Q: What does LAK ΔSCF on r²SCAN geometries give for an In atom (with a share of the trapped electrons; neighbours O at 2.12, 2.16 and 2.25 Å; nearest metal Zn at 2.80 Å; 1.58 Å from the defect) at an O vacancy with one H 2.2 Å away (charge -1; as H on metal; the missing O was bonded to 2 In and 1 Zn; the metals nearest to the vacant site are In at 1.6 Å, Zn at 1.7 Å, In at 2.4 Å, Ga at 3.3 Å and In at 3.5 Å) in amorphous In-Ga-Zn oxide (In:Ga:Zn = 3:1:1) (remark: not checked against measurements; a learned potential made the glass; it may ionize in a larger cell; metals trap two of the electrons, and in HSE06 such forms are almost never as stable as charge +1; without the cell's charged background, about 0.2 eV higher per unit of positive charge)?
A: The E_B(In 3d) − ⟨E_B(In 3d, defect-free film)⟩ is -0.44 eV.

Q: What does HSE06 hybrid DFT give for Hf-site Ga near the a-HfO2/a-In3GaZn2O8 interface (a-HfO2 side, 2.0 Å from interface 2, site with 7 O nearest neighbors) (remark: one site in one model; shallow levels aren't counted)?
A: The preferred charge state for a Fermi level at the valence band top of amorphous In3GaZn2O8 is 1 e and the stable charge q with the Fermi energy at the amorphous In3GaZn2O8 conduction-band edge is -1 e.

Task: estimate the HSE06 on r²SCAN+rVV10 geometries result for the polar Pca2₁ phase of Hf0.5Zr0.5O2 with 6.25 cat.% Sc and Cl on 3.12% of anion sites (relaxed lattice parameters and positions (zero stress), one Hf15Zr15Sc2O62Cl2 SQS, no configurational averaging) (remark: not checked against measurements).
Answer: calculated VBM–CBM gap (counting any defect levels) 5.50 eV

Q: What does HSE06 hybrid DFT give for Zr on Hf's site next to a vacancy of O in monoclinic HfO2 (P21/c) (charge -1, spin 1/2, on the O site with 4 Hf at a mean 2.20 Å, about C1 symmetry, nucleus: Zr with 6 O at 2.12 to 2.28 Å, part of the defect and with the most spin) (remark: hardly checked against measurements for such a metal; the orbital term is left out, and may be large; the isotropic part lacks core polarization)?
A: The anisotropic component (A∥ − A_iso)/2 of the ⁹¹Zr hyperfine tensor is -11.4 MHz.